Calculated properties

We ran LAK on r²SCAN geometries on an H atom (neighbours In at 1.82 Å (which has 5 O), In at 2.16 Å (4 O); nearest O at 2.61 and 2.81 Å) at an O vacancy holding one H (charge -1; as H on metal; the missing O was bonded to 2 In and 1 Ga; nearest metals In at 1.9 Å, In at 2.5 Å, Ga at 3.1 Å, Ga at 3.7 Å and Ga at 3.8 Å) in am-InGaZnO4 (remark: such values missed their lab check, which had only other elements; a learned potential made the glass; it may ionize in a larger cell; metals trap two of the electrons, and in HSE06 such forms are almost never as stable as charge +1) and found that its C_Q (e²qQ/h) of ²H is 0.062 MHz and its quadrupolar asymmetry parameter η_Q is 0.14.
When the reaction O-SiH2(NEt2)* + NH2 → O-SiH2(NEtCHMe)* + NH3 (hydrogen abstraction by a radical; following O-H* + SiH2(NEt2)2 → O-SiH2(NEt2)* + HNEt2; the grafted Si is bonded to one O of the surface) on α-cristobalite SiO2(101) with a single-silanol density of 4.9 nm⁻² (lateral cell size 1.63 nm²) is calculated with HSE06-D3(BJ)//r²SCAN+rVV10, the calculated initial band gap E_g of the thin slab with its surface states is 6.03 eV, the vacuum-referenced highest occupied level of the unreacted slab is -6.90 eV, the lowest unoccupied eigenvalue of the slab prior to the step (E_vac = 0) is -0.88 eV, the calculated thin-slab E_g at the TS including surface states is 2.97 eV, the calculated post-reaction bandgap of the thin slab with surface states included and any volatile product desorbed is 3.09 eV and the vacuum-aligned highest occupied eigenvalue of the slab in the final state without any gas-phase product is -4.29 eV.
We ran RPBE//rev-vdW-DF2 on the reaction Pt(cod)* → Pt* + cod* on Si-terminated PtSi(011) (axes b < a < c) (cod: 1,5-cyclooctadiene) (remark: this method puts whole depositions too far uphill) and found that its ΔE of reaction with adsorbates at infinite separation is 0.49 eV.
We ran r²SCAN+rVV10 on polar orthorhombic (Pca21) ZrO2 ((111) film at +3% biaxial strain, uniform polarization reversal with the polar and spacer layers swapping roles) (remark: another path to the same state is lower) and found that its volume per cation site (TS) is 36.76 Å³ and its calculated band gap E_g (at the transition state) is 4.93 eV.
We ran CCSD(T)//PBE0-D3(BJ) on the gas-phase reaction SiMe2(NMe2)2 + H2O → SiMe2(NMe2)(OH) + HNMe2 (remark: not checked against measurements; the barrier from the reactants' complex may be much higher) and found that its apparent enthalpy barrier of the single step at 298 K, relative to infinitely separated reactants is 86.0 kJ/mol.
When the etch step *Cu + *Br → CuBr(g) (the Cu is an adatom, and takes Br from the terrace) on Cu(111) with 1.1×10¹⁴ cm⁻² Br adsorbed on the terrace (A = 0.88 nm² per surface cell) is calculated with transition-state theory on rev-vdW-DF2//r²SCAN+rVV10 (remark: not checked against measurements; the products lie above the transition state), the log10 of the rate constant of the barrier-crossing step at 25 °C, with k in s⁻¹ is 10.7, the log10 of the rate constant of the barrier-crossing step at 250 °C, with k in s⁻¹ is 11.4 and the log10 of the rate constant of the barrier-crossing step at 600 °C, with k in s⁻¹ is 11.8.
When the reaction Al(CH3)2* → Al(CH3)* + CH3* on Ru(10-15) is calculated with r²SCAN+rVV10//rev-vdW-DF2 (remark: the same calculation in rev-vdW-DF2 missed its lab check), the activation energy (E_a) relative to the adsorbed reactant state is 0.04 eV.
We ran rev-vdW-DF2 on CH3CHNCH3 adsorbed on Al/Rh-terminated RhAl(110) (remark: this method missed its lab check) and found that its adsorption energy ΔE_ads (exothermic negative) is -1.16 eV and its formation energy taking CH4(g), NH3(g) and H2(g) as reference states is 2.30 eV.
We ran HSE06 + Boltzmann transport with a constant relaxation time on Al5Mo (P6_322) (r2SCAN-relaxed structure) (remark: the same calculation in r2SCAN missed its lab check on Hall coefficients for a constant mean free path; a component's sign depends on the scattering that is assumed) and found that its weak-field ordinary Hall coefficient at 295 K with the magnetic field along the a axis is -3.75 ×10⁻¹⁰ m³/C, its ordinary weak-field Hall coefficient at 295 K with the field along the c axis (negative for electron-like carriers) is -1.68 ×10⁻¹⁰ m³/C and its ordinary ⟨R_H⟩ (295 K, B → 0, orientation average) is -3.06 ×10⁻¹⁰ m³/C.
When the perovskite modification of BaTiO3 (monodomain R3m phase under 0% (001) epitaxial strain, pseudocubic axes chosen so that a ≤ b, 0 K, lattice vectors fixed) is calculated with DFT (LDA) (remark: the same calculation in r2SCAN+rVV10 missed its lab check; seems to include a switch that may be irreversible; the cell is polar, so this may be a frozen ferroelectric's response; r2SCAN+rVV10 missed a lab check of how strain shifts anatase's soft mode), the out-of-plane ΔP at 1 MV/cm (softer polarity) is 40.14 μC/cm² and the out-of-plane energy storage density at 1 MV/cm (softer polarity) is 2.61 J/cm³.
We ran a collision-limit estimate on CCSD(T)//PBE0-D3(BJ) on the gas-phase reaction ZrCl3(NH2) → ZrCl3 + NH2 (remark: not checked against measurements) and found that its upper bound on log10(k∞/s⁻¹) at 200 °C is -28.5, its upper bound on log10(k∞/s⁻¹) at 300 °C is -20.6 and its upper bound on log10(k∞/s⁻¹) at 400 °C is -15.0.
We ran RPBE on r²SCAN geometries on 1/2[1-10](110) slip in ZrN (Fm-3m) (2% in-plane biaxial tension (strain)) (remark: not checked against measurements) and found that its unstable stacking energy, atoms relaxed only perpendicular to the fault plane is 1119 mJ/m².
We ran PBE0-D3(BJ)//ωB97X-D3(BJ) on the ReO3 + F channel of gas-phase ReO3F dissociation (remark: not checked against measurements) and found that its ΔE_diss(0 K) is 5.38 eV.
When wurtzite Al0.67Sc0.33N containing 16.7 at.% gallium relative to total cations ((0001) epitaxial film, +1% biaxial strain, alloy modeled by one Al24Sc16Ga8N48 SQS) is calculated with DFT-PBEsol (remark: not checked against measurements), the ε_11^S (static, ⊥ c) is 10.46 and the static dielectric constant along c at fixed strain is 14.95.
We ran RPBE//r²SCAN+rVV10 on the reaction BuSH → SBu* + H* (by S-H scission, on the surface's metal atoms; BuSH = butanethiol) on pristine (100) surface of TiN (slab cell with a surface area of 1.16 nm²) (remark: r2SCAN+rVV10 missed its lab check on barriers; a structure isn't fully relaxed) and found that its ΔE‡ (from the adsorbed state) is 0.84 eV and its transition-state energy referenced to the reactants at infinite separation is 1.02 eV.
We ran r²SCAN with HSE06 band edges on substitutional titanium on the lithium site (TiLi) in LiNbO3-type TaLiO3 (remark: this method missed its lab check) and found that its maximum stable charge state, q_max is 3 e and its q_min (lowest stable charge state) is -1 e.
We ran a collision-limit estimate on r²SCAN-D4//PBE0-D3(BJ) with Lindemann falloff on the gas-phase reaction Ni(tmeda)Cl2 → Ni(tmeda)Cl + Cl (tmeda: tetramethylethylenediamine) (remark: not checked against measurements) and found that its log₁₀ k_ub (s⁻¹), upper bound at T = 300 °C and p(N2) = 100 Pa is -16.6.
We ran r²SCAN+rVV10 on the reaction H2O(g) → OH* + H* (dissociative adsorption) at neighbouring atoms of two dimers in one row (bare Si and bare Si) on adsorbate-free Si(001)-(2×1) (lateral cell area of 2.36 nm²) (remark: not checked against measurements; the path was followed in a higher electronic state) and found that its energy of reaction, from isolated reactants to product is -2.62 eV.
We ran r²SCAN molecular dynamics on a recoiling Si atom in Si3N4 (β-Si3N4 structure, bonded to 4 N, 182-atom cell at 0 K, kicked along [0.23 0.03 -0.26 1], 60° from pointing at a bonded neighbour, on a line that passes 1.2 Å from the N atom 3.4 Å ahead) and found that its greatest distance of the primary recoil atom from its original site for an initial kinetic energy of 32.6 eV is 3.28 Å and its greatest distance of the primary recoil atom from its original site for an initial kinetic energy of 35.7 eV is 4.00 Å.
When cyclo[CCHCHCHCHCH] adsorbed on Mo(321) precovered with 7.2 C per nm² (lateral cell area: 1.11 nm²) is calculated with optB88-vdW//rev-vdW-DF2 (remark: the same calculation in rev-vdW-DF2 missed its lab check on clean surfaces; the surface itself rearranges; the layer rearranges into a higher form than its reference, and a lower one may exist), the E_f (vs. CH4(g), H2(g)) is 5.10 eV and the ΔE_ads relative to the clean surface (positive = weaker adsorption) is 0.46 eV.
We ran ωB97M-V//ωB97X-D3(BJ) on gas-phase bond cleavage in GeCl2(OH)2⁻ yielding GeCl(OH)2 + Cl⁻ (remark: not checked against measurements) and found that its D(0 K) is 1.75 eV.
When one Cl2 molecule in C96H54 model of a-C:H at 36 at% H is calculated with r²SCAN on r²SCAN+rVV10 geometries (remark: not checked against measurements; the glass is a bond-switching model; for the intact gas, which may also react with the glass), the dissolution energy at the most favourable site (referenced to the free gas, negative for binding, 5-cell median) is 2.14 eV.
We ran unimolecular rate theory on ωB97M(2)//PBE0-D3(BJ) on gaseous BH2F (10 Pa diluted in 100 Pa N2) (remark: the same calculation in ωB97M-V missed its lab check on main-group rates) and found that its log10(k_tot/s⁻¹) for one-step unimolecular decomposition at 100 °C is -45.9, its log10(k_tot/s⁻¹) for one-step unimolecular decomposition at 200 °C is -33.8, its log10(k_tot/s⁻¹) for one-step unimolecular decomposition at 300 °C is -25.9 and its log10(k_tot/s⁻¹) for one-step unimolecular decomposition at 400 °C is -20.4.
When the gas-phase reaction Ru(EtCp)Me(CO)2 → Ru(EtCp)Me(CO) + CO is calculated with a collision-limit estimate on r²SCAN-D4//PBE0-D3(BJ) (remark: not checked against measurements), the upper bound on log10(k∞/s⁻¹) at 200 °C is -6.9, the upper bound on log10(k∞/s⁻¹) at 300 °C is -2.5 and the upper bound on log10(k∞/s⁻¹) at 400 °C is 0.6.